Simulation summary

- Tl2MnZr2Se6 (thallium manganese zirconium selenide) (C2/m, #12): r2SCAN+rVV10 shifted to the HSE06 gap refractive index n for 589 nm light polarised nearly perpendicular to (010) 3.22, principal refractive index at 589 nm (52° from a) 3.49, principal refractive index at 589 nm (axis inclined 36° to c) 3.64